{"compound": "C7H3N4I", "space_group": "P21, No. 4", "method": "r2SCAN+rVV10", "electron DOS effective mass [m0]": 11, "effective DOS Nc (T = 300 K) [per cm³]": 8.7e+20, "gap to the next-higher conduction band [eV]": 0.00, "hole effective mass mp* [m0]": 2.4, "valence band DOS mass [m0]": 2.3, "effective density of states for holes at room temperature [per cm³]": 9e+19}
{"compound": "Ag2RbCs3F9", "space_group": "P-3m1, No. 164", "method": "r2SCAN", "electron DOS effective mass [m0]": 9.5, "effective DOS Nc (T = 300 K) [per cm³]": 7.4e+20, "separation between the lowest conduction band and the next one of the same spin [eV]": 0.00, "hole effective mass mp* [m0]": 4.1, "valence band DOS mass [m0]": 5.5, "effective density of states for holes at room temperature [per cm³]": 3.3e+20}
{"compound": "CsHgInF6", "space_group": "Imma", "method": "r2SCAN", "electron DOS effective mass [m0]": 0.62, "effective DOS Nc (T = 300 K) [per cm³]": 1.2e+19, "gap to the next-higher conduction band [eV]": 2.46, "hole effective mass mp* [m0]": 2.6, "valence band DOS mass [m0]": 3.0, "effective density of states for holes at room temperature [per cm³]": 1.3e+20}
{"compound": "CeBaNa2Br8", "space_group": "P2/m, No. 10", "method": "r2SCAN+rVV10", "electron DOS effective mass [m0]": 31, "effective DOS Nc (T = 300 K) [per cm³]": 4.4e+21, "gap to the next-higher conduction band [eV]": 0.11, "hole effective mass mp* [m0]": 1.5, "valence band DOS mass [m0]": 3.9, "effective density of states for holes at room temperature [per cm³]": 1.9e+20}
{"compound": "RuCaRbCl6", "space_group": "P312, No. 149", "method": "r2SCAN+rVV10", "electron DOS effective mass [m0]": 14, "effective DOS Nc (T = 300 K) [per cm³]": 1.3e+21, "separation between the lowest conduction band and the next one of the same spin [eV]": 1.27, "hole effective mass mp* [m0]": 20, "valence band DOS mass [m0]": 16, "effective density of states for holes at room temperature [per cm³]": 1.5e+21}
{"compound": "C9H20LiN3O2S", "space_group": "P-1, No. 2", "method": "r2SCAN+rVV10", "electron DOS effective mass [m0]": 13, "effective DOS Nc (T = 300 K) [per cm³]": 1.2e+21, "gap to the next-higher conduction band [eV]": 0.00, "hole effective mass mp* [m0]": 14, "valence band DOS mass [m0]": 8.1, "effective density of states for holes at room temperature [per cm³]": 5.7e+20}
{"compound": "BiMgAtO6", "space_group": "P312", "method": "r2SCAN", "electron DOS effective mass [m0]": 1.1, "effective DOS Nc (T = 300 K) [per cm³]": 2.9e+19, "gap to the next-higher conduction band [eV]": 3.89, "hole effective mass mp* [m0]": 0.60, "valence band DOS mass [m0]": 0.89, "effective density of states for holes at room temperature [per cm³]": 2.1e+19}
{"compound": "AuNaP2", "space_group": "C2/c, No. 15", "method": "r2SCAN", "electron DOS effective mass [m0]": 0.63, "effective DOS Nc (T = 300 K) [per cm³]": 1.3e+19, "gap to the next-higher conduction band [eV]": 0.78, "hole effective mass mp* [m0]": 0.33, "valence band DOS mass [m0]": 1.5, "effective density of states for holes at room temperature [per cm³]": 4.4e+19}
{"compound": "Tl-1212 Cu2YBa2TlO7", "method": "r2SCAN", "electron DOS effective mass [m0]": 2.7, "effective DOS Nc (T = 300 K) [per cm³]": 1.1e+20, "separation between the lowest conduction band and the next one of the same spin [eV]": 0.00, "hole effective mass mp* [m0]": 0.55, "valence band DOS mass [m0]": 2.9, "effective density of states for holes at room temperature [per cm³]": 1.3e+20}
{"compound": "LiMnF4", "space_group": "P21/c", "method": "r2SCAN+U", "electron DOS effective mass [m0]": 6.8, "effective DOS Nc (T = 300 K) [per cm³]": 4.5e+20, "separation between the lowest conduction band and the next one of the same spin [eV]": 0.00, "E_CBM(opposite spin) − E_CBM [eV]": 1.82, "hole effective mass mp* [m0]": 2.9, "valence band DOS mass [m0]": 2.2}
{"compound": "Na2VO9S2", "space_group": "P212121, No. 19", "method": "r2SCAN+U", "electron DOS effective mass [m0]": 12, "effective DOS Nc (T = 300 K) [per cm³]": 1.1e+21, "separation between the lowest conduction band and the next one of the same spin [eV]": 0.00, "E_CBM(opposite spin) − E_CBM [eV]": 0.75, "hole effective mass mp* [m0]": 11, "valence band DOS mass [m0]": 8.6}
{"compound": "La4N2S3", "space_group": "Pnnm", "method": "r2SCAN", "electron DOS effective mass [m0]": 1.1, "effective DOS Nc (T = 300 K) [per cm³]": 3e+19, "gap to the next-higher conduction band [eV]": 0.01, "hole effective mass mp* [m0]": 1.3, "valence band DOS mass [m0]": 2.7, "effective density of states for holes at room temperature [per cm³]": 1.1e+20}